Simulation summary

With PBEsol, we obtain for rhombohedral ordered Sc$_{0.4}$Ga$_{0.2}$Al$_{0.4}$N in #166 a Debye temperature derived from elastic moduli of 892.5 K.